Computed values

reaction of the HF2⁻ anion with SiF3–NHBH2 (model compound for SiBN) that cleaves the Si–N linkage in water, 3 additional explicit water molecules, 1 M etchant, associative mechanism
functional: DLPNO-CCSD(T)/CBS//B3LYP-D4 plus ωB97M-V/SMD solvation
remark: this method missed its lab check; in ωB97M-V/SMD it lies below a neighboring minimum, so is no barrier from that side
G_rel of the 2nd TS (H transfer, 25 °C, reference: reactants at infinite separation): 30.8 kJ mol⁻¹
Gibbs energy of the third transition state relative to the separated reactants (Si-O forms and Si-N breaks, 25 °C): 19.7 kJ/mol

the aqueous oxidation of the Si-H bond of Si(SiH3)F2-H (a cluster model of silicon) by H2O2 with NH3, 3 further explicit waters, etchant at 1 mol/L, its parts already together, multistep oxidation
functional: ωB97M-V/C-PCM//B3LYP-D4
remark: this method missed its lab check; probably too high, as this functional overestimates saddles with a long O-O bond
free energy of the second transition state (H–O bond forming, Si–H and O–O bonds breaking, hydrogen transfer) with respect to the isolated reactants at 25 °C: 62.7 kJ mol⁻¹